Formula & Space group & Functional & Remark & Maximum zone-center phonon frequency (no LO-TO splitting) [cm⁻¹] \\
\hline
CsSrInBr$_{6}$ & P312, #149 & optB88-vdW & doubtful: it relaxed to a cell whose proportions differ from the given one's by over 8%; without LO-TO splitting & 172 \\